Computed values

PET-OMat-S (machine-learned potential) run on tetragonal Mn3Cu3ZnAl5 (P4mm) finished: polycrystalline shear modulus in the Voigt-Reuss-Hill approximation = 65.40 GPa, Hill Young's modulus EH = 167.5 GPa, elastic tensor component C11 = 225.1 GPa, elastic tensor component C12 = 64.27 GPa, elastic tensor component C13 = 107.9 GPa, elastic tensor component C33 = 144.7 GPa
PET-OMat-S (machine-learned potential) run on FeCo2O4 (Fd-3m) finished: polycrystalline shear modulus in the Voigt-Reuss-Hill approximation = 70.80 GPa, Hill Young's modulus EH = 190.2 GPa, elastic tensor component C11 = 258.9 GPa, elastic tensor component C12 = 173.7 GPa, elastic tensor component C44 = 99.52 GPa, Poisson's ratio (Hill) = 0.343
MACE-MPA-0 (machine-learned potential) run on orthorhombic AgTaO3 (Cmcm) (remark: doubtful: it relaxed to a cell whose proportions differ from the given one's by over 8%) finished: polycrystalline shear modulus in the Voigt-Reuss-Hill approximation = 8.98 GPa, Hill Young's modulus EH = 25.81 GPa, Poisson's ratio (Hill) = 0.438, longitudinal sound velocity vl (polycrystalline) = 3.648 km/s, polycrystalline transverse sound velocity = 1.214 km/s, elastic Debye temperature θD = 155.9 K
SevenNet-l3i5 (machine-learned potential) run on monoclinic MnCuV2O7 (C2) finished: polycrystalline shear modulus in the Voigt-Reuss-Hill approximation = 23.09 GPa, Hill Young's modulus EH = 60.08 GPa